DFT results

Formula  Symmetry  Case  Functional  Remark  Result
SnZn₂Pt  P6₃/mmc, No. 194  with the lattice vectors of PtZn₂Ge  DFT (PBEsol)  doubtful: the k-mesh, or the interpolation on it, may be too coarse  density of states N(E) averaged over approximately E_F ± 0.2 eV 0.210 states/eV per atom
MnNaSb₂  P4/nmm, No. 129  -  DFT (PBEsol)  -  density of states N(E) averaged over approximately E_F ± 0.2 eV 0.642 states/eV per atom; maximum atom-resolved spin moment 3.320 μB